Calculated properties

According to r2SCAN, orthorhombic AuP (space group #74) has a smallest phosphorus–phosphorus separation d_min of 2.20 angstrom and a shortest Au–P bond length of 2.33 angstrom.
According to r2SCAN, monoclinic RbSO2F (space group #11) has an average QTAIM atomic volume of Rb of 26.4 Å^3, an average QTAIM atomic volume of S of 13.1 Å^3, an average QTAIM atomic volume of O of 18.5 Å^3 and an average QTAIM atomic volume of F of 16.6 Å^3.
According to r2SCAN, rhombohedral LaHf2Ni9 (space group #166) has an average net Bader charge per La atom of 1.33 e, an average net Bader charge per Hf atom of 1.55 e and an average net Bader charge per Ni atom of -0.49 e.
At the r2SCAN level, tetragonal CrZn12 (space group #139) shows an ε″ (interband, 0.5 eV) of 103, an ε″ (interband, 0.75 eV) of 71, an ε″ (interband, 1 eV) of 62, an ε″ (interband, 1.25 eV) of 43, an ε″ (interband, 1.5 eV) of 40 and an ε″ (interband, 2 eV) of 36.